Simulation summary

HSE gives a substitutional W atom in α-Ge (in its lowest form at each charge) (remark: the spin is unsure; a charge isn't stable at this strain) a (0/-1) charge transition level above the VBM at +1.5% hydrostatic volume change of 0.722 eV, a defect level (0/-1) above Ev with +2% biaxial strain in the (001) plane, in the energetically preferred orientation of 0.514 eV, a thermodynamic transition level (0/-1) relative to the valence band maximum, uniaxial stress along [110] giving -1% strain, energetically preferred orientation of 0.641 eV and a thermodynamic transition level (0/-1) relative to the valence band maximum, uniaxial stress along [110] giving +1% strain, energetically preferred orientation of 0.671 eV.

r²SCAN predicts that polar orthorhombic (Pca21) ZrO2 with Al on 9.38% of the cation sites and V on 9.38% of the cation sites (stress-free, one quasi-random Zr26Al3V3O64 cell, single domain, axis 1 the long one and 3 along the polarization as counted from fluorite) (remark: not checked against measurements; the polar phase is strongly distorted; uncertain, as one strain is very soft; functionals disagree widely) has a d33 of -10.0 pm/V.

RPBE on r2SCAN geometries gives substitutional copper on an tantalum site in a-Ta2N (mean over sites) (remark: not checked against measurements; a learned potential made the glass; some hops differ from the host atom's; only 1 site gave a value; sites were chosen for an easy hop of the host's atom) an Eb(solute–V_Ta), neighbouring pair, positive for attraction of -0.02 eV and an excess activation energy of vacancy-mediated hopping over Ta's own (hop barrier difference less vacancy binding) of -0.46 eV.

optB88-vdW//r2SCAN+rVV10 gives tetrakis(ethylmethylamido)hafnium adsorbed on a full inhibitor layer of butanethiol (bound by BuSH + OH* → C4H9S* + H2O; 3.3 per nm²) on amorphous HfO2 with 6.7 OH per nm² (1.19 nm² cell) (remark: not checked against measurements; one patch of a glass that a learned potential made) a molecular ΔE_ads (negative for binding) of -1.19 eV.

RPBE-D3//r2SCAN+rVV10 gives TiI4 on a clean silicon (100) surface, p(2×2) reconstruction with asymmetric (buckled) dimers (coverage 0.85 per nm², intact) (remark: the same calculation in r2SCAN+rVV10 missed its lab check; at best metastable, as a reacted form is lower in r2SCAN+rVV10) an adsorbate binding energy Eb (more negative = stronger binding) of -2.29 eV.

r2SCAN-D4//ωB97X-D3(BJ) predicts that the gas-phase dissociative ionization e⁻ + InHF2 → InF2 + H⁺ + 2 e⁻ (remark: not checked against measurements) has a thermochemical threshold at 0 K of 16.39 eV.

r2SCAN+rVV10 gives one NO molecule in densified amorphous SiO2 (at one cell's lowest site, centred 2.82 Å from the nearest atom of the undisturbed glass, closest contact N to O 2.65 Å, at rest) (remark: the glass is a bond-switching model; the search can miss sites where the gas takes an electron or reacts) a highest harmonic normal-mode frequency of the gas species with the glass network fixed of 1980 cm^-1, a rigid-host harmonic frequency ω of guest mode 2 (in descending order of frequency) of 210 cm^-1, a 3rd largest harmonic wavenumber of the guest species with the host immobilized of 160 cm^-1, a harmonic vibrational frequency of the guest's 4th highest mode with the glass atoms frozen of 140 cm^-1, a harmonic vibrational frequency of the guest's 5th highest mode with the glass atoms frozen of 120 cm^-1 and a harmonic vibrational frequency of the guest's 6th highest mode with the glass atoms frozen of 90 cm^-1.

r2SCAN on r2SCAN+rVV10 geometries predicts that a free-standing (010) film of 2 cation layers cut from polar orthorhombic (Pca21) ZrO2 (polar axis c, with 2 × (O replaced by 2 F) on each face per 27 Å² cell) (remark: not checked against measurements; the film left that phase as it relaxed, and what it became depends on the search; rough, as the bare film leaves this phase) has a substitution energy per O replaced with 2 F, relative to the clean slab, with HF as reactant and H2O as by-product (negative if exothermic) of -2.411 eV.

transition-state theory on rev-vdW-DF2//r2SCAN+rVV10 gives MoO2Cl2 adsorbed on a full inhibitor layer of acetic acid (bound by AcOH + OH* → C2H3O2* + H2O; 3.9 per nm²) on amorphous Ta2O5 film surface with an areal OH density of 4.7/nm² (1.27 nm² cell) (remark: not checked against measurements; one patch of a glass that a learned potential made; the slab has a lower form; with estimated vibrations) an Arrhenius Ea for molecular desorption at 400 °C of 1.03 eV, a log10 of the molecular desorption rate constant in s⁻¹ at 250 °C of 8.9, a log10 of the molecular desorption rate constant in s⁻¹ at 400 °C of 11.1 and a log10 of the molecular desorption rate constant in s⁻¹ at 550 °C of 12.5.

HSE06 on r2SCAN+rVV10 geometries gives Lu-doped, O-deficient tetragonal ZrO2 (P42/nmc) with Lu on 12.5% of cation sites and compensating vacancies on 3.12% of O sites (stress-free, one quasi-random Zr28Lu4O62 cell) (remark: the same calculation in r2SCAN+rVV10 missed its lab check) a ΔE relative to the polar Pca2_1 phase of -26.3 meV per formula unit.

r2SCAN + spin-orbit coupling + Boltzmann transport with a constant mean free path predicts that Au2Pb (space group Fd-3m) (r2SCAN structure) (remark: not checked against measurements) has a transverse ordinary magnetoresistance Δρ/ρ0 (three-axis mean, B × mean free path = 100 T·nm) of 8.9 %, a transverse ordinary magnetoresistance Δρ/ρ0 (three-axis mean, B × mean free path = 1000 T·nm) of 270 %, an orbital contribution to the longitudinal magnetoresistance at Bλ = 100 T nm, averaged over x, y and z of 2.4 % and an orbital contribution to the longitudinal magnetoresistance at Bλ = 1000 T nm, averaged over x, y and z of 21 %.

r2SCAN+rVV10 gives magnesium-doped Hf0.5Zr0.5O2 in the polar Pca2_1 phase, Mg on 6.25% of cation sites with compensating V_O on 3.12% of O sites ((001) film at +2% biaxial strain, one quasi-random Hf15Zr15Mg2O62 cell, single domain, axis 1 the long one and 3 along the polarization as counted from fluorite) a clamped-ion piezoelectric constant e33 of 0.50 C m⁻², an e33 − e33^(0), with e33^(0) the clamped-ion term of -1.90 C m⁻² and a C33 (clamped-ion) of 416 GPa.

RPBE on r2SCAN geometries gives a recoiling Mg atom in MgO (space group Fm-3m) (bonded to 6 O, 184-atom cell at 0 K, kicked along [-1 -0.15 0.14], 12° from pointing at a bonded neighbour, on a line that passes 0.4 Å from the O atom 2.0 Å ahead, one trajectory after a recoil of 81 eV) (remark: not checked against measurements) a max. PE over trajectory frames (perfect lattice taken as zero) of 57.76 eV.

r2SCAN+rVV10 predicts that an unsupported (100) thin film of I41/amd anatase TiO2 with a thickness of 8 metal-atom layers (2×1 cell, with 4 H2O taken up on each face per 72 Å² cell) (remark: not checked against measurements; sensitive to the arrangement of H; the k-mesh can miss a band edge) has a bulk-referenced electron affinity (average of the two surfaces) of 4.14 eV.

RPBE//rev-vdW-DF2 gives Zn(C2H5)F adsorbed on Rh(111) (remark: the same calculation in rev-vdW-DF2 missed its lab check on binding energies; some starts fell apart, so it may be short-lived) a harmonic ΔG_ads at 200 °C, 10 Pa of 0.86 eV, a harmonic ΔG_ads at 300 °C, 10 Pa of 1.10 eV and a harmonic ΔG_ads at 400 °C, 10 Pa of 1.34 eV.

LAK on r2SCAN geometries gives an O atom (bonded to 1 In and 3 Ga; 3.91 Å from the defect) at an O vacancy holding two H (charge 0; as two H on metals; the missing O was bonded to 1 In, 2 Ga and 1 Zn; nearest metals Zn at 1.9 Å, Ga at 2.0 Å, In at 2.2 Å, Ga at 3.0 Å and Ga at 3.2 Å) in amorphous In-Ga-Zn oxide (In:Ga:Zn = 1:2:1) (remark: such values missed their lab check; a learned potential made the glass; includes a lasting rearrangement of the glass) a NQCC C_Q for ¹⁷O of 4.11 MHz.

r2SCAN+rVV10 predicts that an unsupported (01-12) slab of corundum-type α-Al2O3 (space group R-3c) containing 8 cation layers (indexed on a 4.8 × 4.8 × 13.0 Å cell, at +2% biaxial strain, bare) (remark: not checked against measurements) has an interlayer spacing between cation layers 1 and 2 (numbered from the surface, averaged over both faces) of 1.231 Å, an interlayer spacing between cation layers 2 and 3 (numbered from the surface, averaged over both faces) of 2.120 Å, an interlayer spacing between cation layers 3 and 4 (numbered from the surface, averaged over both faces) of 1.352 Å and an interlayer spacing between cation layers 4 and 5 (numbered from the surface, averaged over both faces) of 2.061 Å.

r2SCAN+rVV10 predicts that Y-doped, O-deficient tetragonal Hf0.5Zr0.5O2 (P42/nmc) with Y on 6.25% of cation sites and compensating vacancies on 1.56% of O sites (clamped to the polar phase's (111) plane at +1% biaxial strain, in its own lowest orientation, one quasi-random Hf15Zr15Y2O63 cell) (remark: the tetragonal cell is distorted, and is tetragonal only on average) has an average Bader charge of Y of 2.26 e, an average Bader charge of Hf of 2.73 e, an average Bader charge of Zr of 2.69 e and an average Bader charge of O of -1.36 e.

ωB97M-V/SMD//B3LYP-D4 with 12 explicit outer waters predicts that the reaction [Fe(H2O)6]³⁺ + C2H7NO ⇌ [Fe(C2H7NO)(H2O)5]³⁺ + H2O in aqueous solution (ligand, in any protonation state: ethanolamine) (remark: this method missed its lab check; the method's mean absolute error on like measurements is 1.8 log units) has a decadic logarithm of the complexation constant at 25 °C of 5.6 and a standard Gibbs free energy of reaction at 25 °C of -31.9 kJ/mol.

r²SCAN predicts that an O atom (bonded to 1 In, 1 Ga and 2 Zn; to 1 In, 1 Ga and 1 Zn without the defect; 2.58 Å from the defect) at an O vacancy (charge 0; the missing O was bonded to 1 In, 1 Ga and 1 Zn; nearest metals Ga at 1.6 Å, In at 1.8 Å, Zn at 1.9 Å, Zn at 3.1 Å and Zn at 3.1 Å) in amorphous InGaZnO4 of low density (5.53 g/cm³) (remark: such values missed their lab check; a learned potential made the glass; includes a lasting rearrangement of the glass) has a NQCC C_Q for ¹⁷O of 6.34 MHz and a ηQ of 0.69.

PBE0-D3(BJ) predicts that the gas-phase reaction WF6(NCMe) → WF6 + MeCN (NCMe: acetonitrile) (remark: this method missed its lab check; a ligand is only loosely held) has a bond dissociation energy at 298 K (as an enthalpy) of 4.7 kJ/mol and a ΔS_rxn at 298 K and 1 bar of 96 J/(mol K).

PBE0-D3(BJ) on r2SCAN+rVV10 geometries gives the reaction Si-O + HCl → Si-Cl + H-O of one molecule with one Si-O bond in non-crystalline Si2N2O (at one 1.6 Å bond picked as typical, with the attacked Si bonded to 3 O and 1 N, and the leaving O to 2 Si at an angle of 145° to the bond) (remark: a learned potential made the glass) a theoretical supercell bandgap at the Γ point prior to insertion of the molecule of 4.96 eV and a theoretical HOMO–LUMO gap of the reactant-complex cell at Γ of 4.96 eV.

r2SCAN-D4//ωB97X-D3(BJ) predicts that the gas-phase ion-pair dissociation e⁻ + BHFCl → BFCl⁺ + H⁻ + e⁻ (remark: not checked against measurements) has a thermochemical threshold at 0 K of 11.63 eV.

HSE06 on r2SCAN geometries predicts that an In atom (bonded to 6 O at 2.11 to 2.54 Å) in amorphous InGaZnO_x (In/Ga/Zn molar ratio 2/2/1) (defect-free, quenched sample 3) (remark: such values missed their lab check, which had only other elements; a learned potential made the glass) has a ¹¹⁵In C_Q of -122 MHz.